Calculations on a Si dangling bond (backed by three Si) with added SH near the interface of HfO2 on Si(001) (0.6 Å deep in Si, interface 1, top HfO<sub>2</sub>/Si(001) interface) with r²SCAN (remark: one site in one model; the site was built around H, so may be tight; a lower structure may be missing; not checked against measurements) yield a passivation reaction energy (negative if exothermic) exchanging atoms with orthorhombic S8 and H2 molecules (Fermi level at mid-gap of Si) of -0.82 eV and a defect passivation energy with H<sub>2</sub>S as the reactant and 1/2 H<sub>2</sub> as the byproduct (Fermi energy at the center of the silicon bandgap, negative if exothermic) of -0.54 eV.
With ωB97M-V//ωB97X-D3(BJ), we obtain for the reaction Rh(SiH<sub>3</sub>)(CO)<sub>4</sub>(g) → Rh(SiH<sub>3</sub>)(CO)<sub>3</sub>(g) + CO(g) (remark: not checked against measurements) a BDE(0 K) of 0.66 eV.
Calculations on wurtzite AlN with 16.7% Y on the cation sublattice (no applied stress, one quasirandom Al<sub>40</sub>Y<sub>8</sub>N<sub>48</sub> supercell, single-domain homogeneous reversal by way of the h-BN-type structure) with PBEsol yield a ferroelectric polarization P<sub>s</sub> along c, half of the total reversal 2P_s of 118.9 μC/cm².
With rev-vdW-DF2, we obtain for one molybdenum atom incorporated in delta-phase Ni<sub>2</sub>Si at the silicon lattice site 0.6 Å below the (100) surface terminated by nickel (axes chosen so that b < a < c) (remark: this method missed its lab check on pure metals; the clean slab may be magnetic) a substitution energy of Mo for Si relative to bulk Mo and bulk Si of 2.51 eV.
With DD-PBE0 on HSE06 geometries, we obtain for the B-P pair (B<sub>Si</sub>–P<sub>Si</sub>) in β-trisilicon tetranitride (charge -1, spin 1/2, about C1 symmetry, nucleus: B with 4 N at 1.59 to 1.61 Å, part of the defect, 3.04 Å from the atom with the most spin) (remark: this charge is never the stable one) a ¹¹B Fermi contact term A<sub>iso</sub> of 64.7 MHz, an axial part b of the boron-11 hyperfine tensor (where A∥ = a + 2b) of 5.87 MHz, a nuclear quadrupole coupling constant of ¹¹B of -0.24 MHz and an integrated spin magnetization in the atom's Voronoi volume of 0.056 electrons.
With HSE06-D3(BJ)//r²SCAN+rVV10, we obtain for the reaction Cl* + H* → HCl(g) (recombinative desorption) at neighbouring atoms of two dimers in one row (Si-Cl and Si-H) on otherwise H-covered Si(001)-2×1, with one Ge atom in the nearest like top site that isn't bonded to the site (2.36 nm² cell) (remark: not checked against measurements) a net reaction energy to the desorbed, separated products of 3.15 eV, a reaction energy with products still adsorbed of 3.07 eV and a desorption energy E<sub>des</sub> (gaseous product) of 0.09 eV.
With rev-vdW-DF2, we obtain for an R-type WSe<sub>2</sub> homobilayer with AbA BcB stacking (out-of-plane pressure of 1 GPa, stacking labeled bottom to top, anions in uppercase) (remark: not checked against measurements; sensitive to the choice of valence shells) an interlayer spacing d (between the facing atomic planes) of 3.065 Å.
Calculations on wurtzite GaN co-doped with Be on 4.17% of cation sites and O on 4.17% of anion sites (stress-free, Ga<sub>46</sub>Be<sub>2</sub>N<sub>46</sub>O<sub>2</sub> SQS supercell, one configuration) with r²SCAN+rVV10 (remark: not checked against measurements) yield an open-circuit LA velocity along c, v<sub>L</sub>^D of 8.20 km/s.
Calculations on an O atom (bonded to 1 In and 2 Ga; 2.70 Å from the defect) at interstitial H (charge -1; as H on metal; nearest metals Ga at 1.7 Å, Ga at 1.8 Å, Ga at 2.5 Å, In at 2.8 Å and Ga at 3.2 Å) in a-InGaZnO<sub>4</sub> model prepared by cooling at 270 K/ps with r²SCAN (remark: such values missed their lab check; a learned potential made the glass; usually not the lowest form at this charge; includes a lasting rearrangement of the glass) yield a C_Q (e²qQ/h) of ¹⁷O of 5.30 MHz and a quadrupolar asymmetry of 0.34.
With DD-r²SCAN, we obtain for the B-O pair (B<sub>C</sub>–O<sub>i</sub>) in 4H-carborundum (charge-state-specific ground-state geometry) (remark: not checked against measurements) a minimum eigenvalue of the elastic dipole tensor P(q = +2), electron chemical potential at the VBM (positive for a defect that expands the host) of 5.3 eV, an elastic dipole P<sub>mid</sub> (intermediate eigenvalue, positive for outward expansion of the crystal), charge +2, E<sub>F</sub> = VBM of 16.8 eV and a most positive principal value of the elastic dipole tensor for charge state +2, Fermi level pinned at the VBM (positive for an expansive defect) of 29.3 eV.
Calculations on SiHMe3 adsorbed on bare rutile SnO2(110) (intact molecule, surface coverage 0.78 nm^-2) with r²SCAN+rVV10 (remark: at best metastable, as a reacted form is lower in r2SCAN+rVV10) yield a shortest H-Sn bond length between adsorbate and surface of 2.00 Å, a largest adsorption-induced change in Si-H bond length of 0.076 Å and a largest adsorption-induced change in Si-C bond length of -0.022 Å.
Calculations on the protolytic elimination of HF from TiF<sub>4</sub> + HCl to form TiClF<sub>3</sub> in the gas phase with transition-state theory with Eckart tunneling on r²SCAN-D4//ωB97X-D3(BJ) (remark: the same calculation in ωB97M-V missed its lab check on rates) yield a log10 rate constant (cm3 molecule-1 s-1, 100 °C, high-P limit) of -17.8, a log10 rate constant (cm3 molecule-1 s-1, 200 °C, high-P limit) of -16.7, a log10 rate constant (cm3 molecule-1 s-1, 300 °C, high-P limit) of -15.9 and a log10 rate constant (cm3 molecule-1 s-1, 400 °C, high-P limit) of -15.4.
With transition-state theory on rev-vdW-DF2//r²SCAN+rVV10, we obtain for the reaction O-[C3H9Si]* + Ru(EtCp)2 → O-Ru(EtCp)* + [C3H9Si]EtCp (Ru(EtCp)2 = bis(ethylcyclopentadienyl)ruthenium) at a full inhibitor layer of hexamethyldisilazane (bound by SiMe3(NHSiMe3) + H* → SiC3H9* + SiC3H11N; 0.7 per nm²) on SiOCH model surface of methylated a-SiO<sub>2</sub> (2.8 Si-CH<sub>3</sub>/nm², 1.4 OH/nm²) (1.45 nm² surface unit cell, gas-phase pressure of 10 Pa) (remark: not checked against measurements; from a constrained structure, not a true saddle; one patch of a glass that a learned potential made; the slab may have a lower form; with estimated vibrations) a log10[k(250 °C)/s⁻¹] for the adsorbed precursor state reacting of -28.0.
With r²SCAN on r²SCAN+rVV10 geometries, we obtain for a free-standing (101) film of 5 cation layers cut from tetragonal (P42/nmc) ZrO2 (indexed on a 3.6 × 3.6 × 5.2 Å cell, with 4 × (O replaced by 2 F) on each face per 45 Å² cell) (remark: not checked against measurements) an E<sub>rel</sub> of the parent crystal (reference: bulk monoclinic P21/c) of 79.8 meV per cation.
With transition-state theory on optB88-vdW//r²SCAN+rVV10, we obtain for the reaction HCOOH → O2CH* + H* (by O-H scission) on clean (111) surface of copper (0.88 nm² surface unit cell, gas-phase pressure of 10 Pa) (remark: r2SCAN+rVV10 missed its lab check on sticking probabilities; assumes that the H is carried off) a common logarithm of the net per-site reaction rate in s⁻¹ at 150 °C, competition from other reactions ignored of 0.3, a common logarithm of the net per-site reaction rate in s⁻¹ at 250 °C, competition from other reactions ignored of 0.5, a common logarithm of the net per-site reaction rate in s⁻¹ at 350 °C, competition from other reactions ignored of 0.6 and a common logarithm of the net per-site reaction rate in s⁻¹ at 450 °C, competition from other reactions ignored of 0.7.
Calculations on Ca- and Mo-codoped o-ZrO<sub>2</sub> (Pca2₁), Ca at 3.12% and Mo at 3.12% of the cation sublattice (zero external stress, one Zr<sub>30</sub>CaMoO<sub>64</sub> SQS supercell, one domain, index 1 for the long axis and 3 for the polar axis, pointing along P relative to fluorite) with HSE06 (remark: not checked against measurements) yield a C11 of 258 GPa, a C22 of 366 GPa, a C33 of 363 GPa, a C23 of 114 GPa, a C13 of 64 GPa and a C12 of 93 GPa.
Calculations on SiBr2Cl adsorbed on Si-terminated NbSi2(10-12) with r²SCAN+rVV10//rev-vdW-DF2 (remark: the same calculation in rev-vdW-DF2 missed its lab check; some starts fell apart, so it may be short-lived) yield an energy of formation from HCl(g), SiH<sub>4</sub>(g), HBr(g) and H<sub>2</sub>(g) of -3.44 eV.
Calculations on the etch step (*Si)(*SiH)SiF2 + H2O2(g) → (*Si)SiF2(OH) + *SiH(OH) (H2O2 breaking the Si-Si chain bond; once the site has reacted with 1 HF) on Si(110) surface with each topmost Si atom bonded to one H atom (1.25 nm² slab model) with rev-vdW-DF2//r²SCAN+rVV10 (remark: not checked against measurements) yield a reaction energy from separated reactants to product of -4.50 eV and a reaction energy from separated reactants to product at the most favorable site found of -4.57 eV.
Calculations on a C atom (in C14H17Ru; bonded to H, 2 C and Ru, and to Ru of the surface) of reacted Ru(EtCp)2 (split into C14H17Ru (on Al and Ru) and H (on Ru)) on clean (110)-oriented RuAl surface (at a coverage of 1.00/nm²) with r²SCAN ΔSCF on r²SCAN+rVV10 geometries (remark: not checked against measurements; other products may be lower) yield a shift in carbon 1s binding energy from that of carbon bonded to H, 2 C and Ru in gaseous bis(ethylcyclopentadienyl)ruthenium, 1.43, 1.43 and 2.18 Å from its non-hydrogen neighbors, once the adsorbate-free surface's work function is added of -0.61 eV, an initial-state part of the C 1s shift (relative to C bonded to H, 2 C and Ru in gaseous Ru(EtCp)2, 1.43, 1.43 and 2.18 Å from its heavy neighbours, after adding the adsorbate-free surface's work function) of 1.91 eV and a final-state (screening) part of the C 1s shift (relative to C bonded to H, 2 C and Ru in gaseous Ru(EtCp)2, 1.43, 1.43 and 2.18 Å from its heavy neighbours, after adding the adsorbate-free surface's work function) of -2.52 eV.
With r²SCAN on HSE06 geometries, we obtain for the vacancy-vacancy pair (V<sub>O</sub>–V<sub>O</sub>) in α-aluminum(III) oxide (charge -1, spin 1/2, about Ci symmetry, nucleus: O with 4 Al at 1.85 to 2.01 Å, 3.2 Å from the atom with the most spin, mean of 2 alike) (remark: in a test radical the isotropic part was over 25% off the all-electron value) an isotropic ¹⁷O HFCC of -32.8 MHz and an axial component of the ¹⁷O hyperfine tensor, (A∥ − A<sub>iso</sub>)/2 of -3.44 MHz.
Calculations on LaGa6 in P4/nbm (r2SCAN structure) with LAK + Boltzmann transport with a constant mean free path (remark: not checked against measurements) yield a transverse orbital magnetoresistance ratio averaged over three axes for field times mean free path of 100 T nm of 4.3 %, a transverse orbital magnetoresistance ratio averaged over three axes for field times mean free path of 1000 T nm of 96 %, a longitudinal orbital MR (three-axis average, field × mean free path = 100 T nm) of 0.43 % and a longitudinal orbital MR (three-axis average, field × mean free path = 1000 T nm) of 4.6 %.
Calculations on the reaction Mo(H2O)N* → MoN* + H2O* on Mo/N-terminated β-Mo2N(001) with r²SCAN+rVV10//rev-vdW-DF2 (remark: this method puts whole depositions too far uphill) yield a reaction energy E<sub>rxn</sub>, non-interacting separate adsorbates of 0.39 eV.
Calculations on randomly placed Cl atoms on C sites in WC in P-6m2 (11.8 per 100 lattice sites, or 24% of the C sites) with LDA on PBEsol geometries yield a density of states at the Fermi level of 0.39 states/(eV atom).
Calculations on Zn on Ta's site in amorphous Ta36Si14N50 (mean over sites) with r²SCAN (remark: not checked against measurements; a learned potential made the glass; only 1 site gave a value) yield an E<sub>sub</sub> with μ_Zn and μ_Ta set to the bulk elements of 1.48 eV.